r2SCAN predicts that TiNbAl6 (C2/m) has a ⟨d⟩ from the Nb site to its 12 NNs of 2.822 Å.